First-principles data

Formula	Symmetry	Case	Theory	Remark	E_f [eV]
ordered Hf₀.₅Zr₀.₅Se₁.₅Te₀.₅	Pm	neutral hafnium self-interstitial (Hfᵢ), relative to the pure elements, supercell of 24 atoms	r²SCAN+rVV10	doubtful: it includes the strain energy of another functional's geometry	-0.93
Ta-Ru-Al compound Ta₂RuAl₃	P6₃/mmc	neutral tantalum-on-ruthenium antisite defect (Ta(Ru)), relative to the pure elements, supercell of 36 atoms	rev-vdW-DF2	doubtful: it includes the strain energy of another functional's geometry	2.08
scandium niobium silicide ScNb₂Si₂	P4/mbm	neutral niobium vacancy (V(Nb)), relative to the pure elements, supercell of 30 atoms	DFT-LDA	doubtful: it includes the strain energy of another functional's geometry	3.69
ordered In₀.₅Al₀.₅As₀.₂₅Sb₀.₇₅	P1	neutral arsenic-on-antimony antisite defect (As(Sb)) (next to 3 Al and 1 In), relative to the pure elements, supercell of 32 atoms	HSE	-	-0.42
titanium chromium tantalum carbide Ti₂CrTa₃C₆	C2/m	neutral tantalum vacancy (V(Ta)) (site 1 of 2), relative to the pure elements, supercell of 24 atoms	MACE-MPA-0 (machine-learned potential)	-	5.36
cobalt gallium germanide Co₂GaGe	Fm3̄m	neutral germanium vacancy (V(Ge)), relative to the pure elements, supercell of 32 atoms	r²SCAN	doubtful	1.21
SrTa2O6	P4/mmm	neutral Sr interstitial, 36-atom cell, from the pure elements	TPSS	doubtful: it includes the strain energy of another functional's geometry	-2.46
ordered Zr₀.₅Ti₀.₅TaSi₄	Amm2	neutral titanium-on-silicon antisite defect (Ti(Si)) (next to 4 Si, 2 Ta and 2 Ti), relative to the pure elements, supercell of 36 atoms	HSE	doubtful: it includes the strain energy of another functional's geometry	0.35
Bi2Se3	R-3c	neutral O interstitial, 30-atom cell, Se-rich	GGA-PBEsol	-	-0.52
cesium gadolinium telluride CsGdTe₄	P4/nbm	neutral gadolinium vacancy (V(Gd)), relative to the pure elements, supercell of 24 atoms	GGA-PBEsol	doubtful	5.19
Ni2Cu4Al9	P-3m1	neutral Cu vacancy (next to 8 Al and 3 Cu), 45-atom cell, from the pure elements	BLYP	doubtful: it includes the strain energy of another functional's geometry	0.10
ordered In₀.₆Ga₀.₄P	C2	neutral indium vacancy (V(In)) (site 2 of 2), relative to the pure elements, supercell of 30 atoms	HSE	doubtful: it includes the strain energy of another functional's geometry	4.92
tin silicide Sn₃Si₄	C2/m	neutral silicon vacancy (V(Si)) (site 2 of 4), tin-rich, 42 atoms/cell	r²SCAN	-	2.26
Al2AsSb	R-3m	neutral H interstitial, 28-atom cell, from the pure elements	GGA-PBEsol	-	0.71
CaLa2Cu4Si4	Immm	neutral Cu vacancy (4-fold site), 33-atom cell, from the pure elements	r²SCAN	-	1.35
PbN₃Cl	P2₁/m	neutral nitrogen vacancy (V(N)) (site 1 of 3), relative to the pure elements, supercell of 40 atoms	r²SCAN+rVV10	-	0.33
Co4PtNiAl2	C2/m	neutral Co-on-Al antisite, 32-atom cell, from the pure elements	MACE-MPA-0 (machine-learned potential)	-	1.19
Cs₄Sb₂O₅	Cm	neutral oxygen vacancy (V(O)) (3-fold site), relative to the pure elements, supercell of 44 atoms	r²SCAN	-	3.44
Nb-Pt-Sn compound Nb₄Pt₅Sn₅	I4̄	neutral platinum vacancy (V(Pt)) (8-fold site), relative to the pure elements, supercell of 28 atoms	HSE	doubtful: it includes the strain energy of another functional's geometry	4.78
Sn2Si4C5Ge	P2	neutral C vacancy (site 2 of 3), 48-atom cell, from the pure elements	HSE	doubtful: it includes the strain energy of another functional's geometry	1.43
Y-Co-Ga compound Y₄CoGa₃	Pmm2	neutral cobalt-on-gallium antisite defect (Co(Ga)) (site 2 of 3), relative to the pure elements, supercell of 32 atoms	GGA-PBEsol	-	1.27
chalcopyrite ZnGeN₂	-	neutral nitrogen vacancy (V(N)), relative to the pure elements, supercell of 32 atoms	HSE	doubtful: it includes the strain energy of another functional's geometry	3.30
Ce-Ni-Al compound CeNi₂Al₃	P6/mmm	neutral cerium vacancy (V(Ce)), relative to the pure elements, supercell of 36 atoms	HSE	doubtful: it includes the strain energy of another functional's geometry	5.36
Cd4Zn2S3Te3	P1	neutral Cd vacancy (site 3 of 4), 24-atom cell, from the pure elements	PET-OMAD-S (machine-learned potential)	-	2.62
GaBP₂	Pm	neutral lithium interstitial (Liᵢ), relative to the pure elements, supercell of 24 atoms	TPSS	doubtful: it includes the strain energy of another functional's geometry	0.94
Y3ScIn4	P4/mmm	neutral Y vacancy (14-fold site), 32-atom cell, from the pure elements	GGA-PBEsol	-	1.63
ThAsS	P4/nmm	neutral carbon interstitial (Cᵢ), relative to the pure elements, supercell of 24 atoms	HSE	doubtful: it includes the strain energy of another functional's geometry	2.85
Ta₄B₃Sn	P6₃/mmc	neutral boron vacancy (V(B)) (site 2 of 2), relative to the pure elements, supercell of 48 atoms	SevenNet-0 (machine-learned potential)	-	1.68
Cr-Fe-Ni compound CrFe₂Ni₅	I4/mmm	neutral iron-on-chromium antisite defect (Fe(Cr)), relative to the pure elements, supercell of 32 atoms	PET-OMat-S (machine-learned potential)	-	-0.43
Ag₂CuPTe₄	I4̄	neutral krypton interstitial (Krᵢ), relative to the pure elements, supercell of 32 atoms	N12	doubtful: it includes the strain energy of another functional's geometry	1.98
Cd5ZnSe5Te	P3	neutral Te-on-Cd antisite (site 3 of 3), 36-atom cell, from the pure elements	HSE	doubtful: it includes the strain energy of another functional's geometry	3.15
platinum niobium selenide PtNb₂Se₆	C2/m	neutral selenium vacancy (V(Se)) (site 1 of 3), relative to the pure elements, supercell of 27 atoms	rVV10	-	2.49